First-principles data

Y9In3O2 (P-3m1, No. 164)
functional: r²SCAN
lattice parameter a: 6.806 Å
unit-cell parameter c: 8.372 Å

Cr3PtN (R-3m, No. 166), oxygen dopant on a nitrogen site, 1 in 7
functional: r²SCAN
lattice parameter a: 5.546 Å
unit-cell parameter c: 6.796 Å
average distance from the dopant site to its 6 nearest neighbors: 1.997 Å

TlO4Br (Pnma)
functional: r²SCAN
lattice parameter a: 9.160 Å
cell parameter along the b axis: 6.061 Å
unit-cell parameter c: 7.637 Å

Cu2O3 (Cmmm), Zn substituting for Cu (site 2 of 3), 1 in 12
functional: r²SCAN
lattice parameter a: 7.476 Å
cell parameter along the b axis: 9.470 Å
unit-cell parameter c: 2.836 Å
average distance from the dopant site to its 4 nearest neighbors: 1.896 Å
change in average atomic volume: 1.599 %

Ba2V3O9 (P21, No. 4), chromium dopant on a vanadium site (site 3 of 3), 1 in 6
functional: r²SCAN
lattice parameter a: 8.501 Å
cell parameter along the b axis: 5.807 Å
unit-cell parameter c: 9.387 Å
average nearest-neighbor distance at the doped site: 1.907 Å
change in average atomic volume: 0.434 %

MgMoN2 (P63/mmc), Sc substituting for Mg, 25% Sc
functional: r²SCAN
lattice parameter a: 2.931 Å
change in average atomic volume: 2.131 %

Pt2B (P63/mmc, No. 194)
functional: r²SCAN
lattice parameter a: 2.925 Å
unit-cell parameter c: 10.35 Å

ordered Ge0.125Si0.875 (R3m, No. 160), indium dopant on a silicon site (site 12 of 14), 1 in 42
functional: r²SCAN
lattice parameter a: 3.883 Å
unit-cell parameter c: 76.03 Å
average distance from the dopant site to its 4 nearest neighbors: 2.547 Å
change in average atomic volume: 1.190 %

In2Al2N3Sb (Pm, No. 6)
functional: r²SCAN
lattice parameter a: 6.357 Å
cell parameter along the b axis: 3.529 Å
unit-cell parameter c: 11.86 Å

Cs4PtO4, slab cut parallel to the (010) plane, about 13 Å thick (on the ordered crystal's own axes)
functional: GGA-PBEsol
lattice parameter a: 6.608 Å
cell parameter along the b axis: 10.18 Å
avg. NN distance r_NN: 2.320 Å
thickness d from the bottommost to the topmost atom: 12.22 Å

ordered Li2MnBr3.5Cl0.5 (Imm2, No. 44), middle pair
functional: HSE06
lattice parameter a: 7.728 Å
cell parameter along the b axis: 15.42 Å
unit-cell parameter c: 11.08 Å
closest separation of the Cl atom pair: 5.146 Å

ordered InP0.5As0.25Sb0.25 (Pm, No. 6)
functional: r²SCAN
lattice parameter a: 7.495 Å
cell parameter along the b axis: 4.326 Å
unit-cell parameter c: 14.35 Å

T′-La2CuO4 (I4/mmm), Lu substituting for La, 1 in 10
functional: r²SCAN
lattice parameter a: 3.973 Å
unit-cell parameter c: 12.51 Å
average distance from the dopant site to its 4 nearest neighbors: 2.204 Å
change in average atomic volume: -1.787 %

NiCo2O4 (Imma), Zn substituting for Co (6-fold site), 1 in 8
functional: r²SCAN
remark: doubtful: the cells may differ in a second way, such as a distortion that only some of them made, so their differences needn't come from the stated change
lattice parameter a: 5.762 Å
cell parameter along the b axis: 5.774 Å
unit-cell parameter c: 8.064 Å
change in average atomic volume: 0.922 %

NbMnCoGa (F-43m, No. 216)
functional: GGA-PBEsol
lattice parameter a: 5.873 Å
ρ: 9.066 g/cm^3
avg. NN distance r_NN: 2.543 Å
minimum interatomic distance: 2.543 Å

Hf4Ti4C5 (R3m, No. 160), phosphorus dopant on a carbon site (site 3 of 3), 1 in 10
functional: r²SCAN
lattice parameter a: 6.390 Å
unit-cell parameter c: 15.96 Å
average distance from the dopant site to its 6 nearest neighbors: 2.448 Å
change in average atomic volume: 4.345 %

Ba2InTe4 (P21/m, No. 11), lanthanum dopant on a barium site (11-fold site), 1 in 8
functional: r²SCAN
lattice parameter a: 8.216 Å
cell parameter along the b axis: 7.017 Å
unit-cell parameter c: 9.790 Å
average distance from the dopant site to its 11 nearest neighbors: 3.639 Å
change in average atomic volume: -0.830 %

Ca2LaRh (Cmcm, No. 63)
functional: r²SCAN
lattice parameter a: 3.957 Å
cell parameter along the b axis: 13.08 Å
unit-cell parameter c: 9.880 Å

AuAl (P-6m2)
functional: r²SCAN
lattice parameter a: 3.913 Å
unit-cell parameter c: 2.802 Å

HfSe (I41md, No. 109), iodine dopant on a selenium site, 1 in 18
functional: r²SCAN
lattice parameter a: 3.569 Å
unit-cell parameter c: 12.30 Å
average distance from the dopant site to its 6 nearest neighbors: 2.822 Å
change in average atomic volume: 1.208 %

La5Ag3 (P4/mmm, No. 123)
functional: r²SCAN
lattice parameter a: 3.845 Å
unit-cell parameter c: 16.19 Å

WAs4 (C2/c, No. 15)
functional: r²SCAN
lattice parameter a: 5.762 Å
cell parameter along the b axis: 11.84 Å
unit-cell parameter c: 6.201 Å
ρ: 8.099 g/cm^3
avg. NN distance r_NN: 2.459 Å
conventional unit-cell parameter β: 110.4 degrees

Ti3TaCo8 (R3m, No. 160)
functional: r²SCAN
remark: doubtful
lattice parameter a: 4.734 Å
unit-cell parameter c: 23.22 Å

Sc2RhIn8 (P4/mmm)
functional: r²SCAN
lattice parameter a: 4.538 Å
unit-cell parameter c: 11.81 Å

RbPtO6I (P312)
functional: HSE06
lattice parameter a: 5.166 Å
unit-cell parameter c: 6.444 Å
ρ: 5.614 g/cm^3
avg. NN distance r_NN: 2.017 Å
minimum interatomic distance: 1.895 Å

copper(I) telluride (C2/m, No. 12)
functional: r²SCAN+D3(BJ)
lattice parameter a: 7.777 Å
cell parameter along the b axis: 3.892 Å
unit-cell parameter c: 7.393 Å

Cd2ZnTe3 (Cc), S substituting for Te (site 2 of 3), 1 in 18
functional: r²SCAN
lattice parameter a: 7.794 Å
cell parameter along the b axis: 13.53 Å
unit-cell parameter c: 7.773 Å
average distance from the dopant site to its 4 nearest neighbors: 2.543 Å
change in average atomic volume: -1.805 %

Sc2In2Al3N7 (R-3m), P substituting for N (next to 3 Al and 3 Sc), 4.76% P
functional: r²SCAN
lattice parameter a: 3.130 Å
unit-cell parameter c: 53.51 Å
average distance from the dopant site to its 6 nearest neighbors: 2.389 Å
change in average atomic volume: 3.566 %

Ta10Ga6N (P-31m, No. 162)
functional: r²SCAN
lattice parameter a: 7.678 Å
unit-cell parameter c: 5.232 Å

monoclinic Ba2BiTaO6
functional: HSE06
lattice parameter a: 10.44 Å
cell parameter along the b axis: 6.039 Å
unit-cell parameter c: 6.093 Å

Cd2HgSe2Te (P3m1, No. 156)
functional: r²SCAN
lattice parameter a: 4.447 Å
unit-cell parameter c: 10.87 Å
ρ: 6.340 g/cm^3
avg. NN distance r_NN: 2.694 Å
minimum interatomic distance: 2.669 Å

La2PdNiCu (P21/m, No. 11)
functional: GGA-PBEsol
lattice parameter a: 7.214 Å
cell parameter along the b axis: 4.134 Å
unit-cell parameter c: 7.562 Å
ρ: 8.076 g/cm^3
avg. NN distance r_NN: 2.706 Å
conventional unit-cell parameter β: 112.6 degrees